{"compound": "CdRhTb4", "space_group": "F-43m, no. 216", "method": "r2SCAN meta-GGA", "states at the Fermi level per eV per atom of its element (Tb 5d)": 0.83, "states at the Fermi level per eV per atom of its element (Rh 4d)": 0.15, "states at the Fermi level per eV per atom of its element (Cd 4d)": 0.014}
{"compound": "F6KNaTh", "space_group": "P-3, no. 147", "method": "r2SCAN meta-GGA", "shear modulus [GPa]": 19.8, "Young's modulus [GPa]": 51.8, "Poisson ratio": 0.31, "density [g/cm³]": 5.03, "hydrostatic bulk modulus [GPa]": 45.2, "universal anisotropy index": 0.18, "observed": "density = 4.985 g/cm³ (direct density measurement)"}
{"compound": "C6H22B10Ge2", "space_group": "P2/c, no. 13", "method": "r²SCAN+rVV10", "electron density of states mass [m_e]": 3.6, "effective density of conduction states at 300 K [per cm³]": 1.7e+20, "distance to the next conduction band [eV]": 0.00, "hole mass [m_e]": 5.3, "hole density of states mass [m_e]": 4.7, "effective density of valence states at 300 K [per cm³]": 2.5e+20}
{"compound": "PdRh3Sn2", "space_group": "Pmc2_1, no. 26", "method": "r2SCAN meta-GGA", "volume [Å³ per atom]": 16}
{"compound": "BiCaO3", "space_group": "R3, no. 146", "method": "r2SCAN meta-GGA", "bulk modulus [GPa]": 115}
{"compound": "PdSe3U", "space_group": "Pnma, no. 62", "method": "r2SCAN meta-GGA", "elastic constant (C44) [GPa]": 31.1, "elastic constant (C55) [GPa]": 38.7, "elastic constant (C66) [GPa]": 31.4}
{"compound": "CaHfS6Sc2", "space_group": "R3, no. 146", "method": "r2SCAN meta-GGA", "energy above hull [meV/atom]": 53, "cohesive energy [eV/atom]": 5.50, "density [g/cm³]": 3.74, "formation energy with spin-orbit coupling [eV/atom]": -2.081}
{"compound": "Ni2Pt2V", "space_group": "C2/m, no. 12", "method": "r2SCAN meta-GGA", "resistivity times mean free path along worst axis [×10⁻¹⁶ Ω m²]": 13.2, "spin polarisation of current [%]": 15}